formula & space group & theory & result \\
\hline
V2RhIrGe2 & Pm & r2SCAN & atomic volume 16.1 Å^3/atom \\
Sc5Pd2Bi & I4/mcm & r2SCAN & interstitial electron count per f.u. 0.24 \\
rhombohedral Rb2NaPu3O12 & R-3m & r2SCAN & effective DOS N_v (T = 300 K) 5.5e+20 per cm³; VB1–VB2 splitting in the spin channel of the VBM 0.13 eV; energy distance to the opposite-spin VBM 0.09 eV \\
SrCuZn2F8 & Cmmm & r2SCAN & electron density-of-states effective mass 22 m0; effective density of states in the conduction band at 300 K 2.5e+21 per cm³; ΔE to next CB (same spin) 2.19 eV; energy offset to the CBM of the other spin channel 2.18 eV; hole effective mass m_p* 4.2 m0; density-of-states mass m_d* for holes 7.2 m0 \\
orthorhombic K2PtTe2 & Immm & r2SCAN+rVV10 & electron density-of-states effective mass 0.80 m0; effective density of states in the conduction band at 300 K 1.8e+19 per cm³; splitting between the lowest and second-lowest conduction bands 2.03 eV; hole effective mass m_p* 0.87 m0; density-of-states mass m_d* for holes 0.83 m0; effective DOS N_v (T = 300 K) 1.9e+19 per cm³ \\
monoclinic Y4Te3S4 & C2/m & r2SCAN+rVV10 shifted to the HSE06 gap & long-wavelength refractive index 2.76; electronic part of the relative permittivity (ε_el) 7.61; 589 nm refractive index 3.38; optical birefringence (λ → ∞) 0.400; birefringence at a wavelength of 589 nm 1.366; energy at which direct absorption first reaches 1 per micrometre 2.10 eV \\
triclinic La4Zr3O12 & P-1 & r2SCAN & nearest-neighbour bond length d(Zr–O) 2.08 angstrom; nearest-neighbour bond length d(La–O) 2.31 angstrom \\
monoclinic ScAg8Zn2 & C2/m & r2SCAN & nearest-neighbour bond length d(Ag–Zn) 2.74 angstrom; nearest-neighbour bond length d(Sc–Ag) 2.86 angstrom \\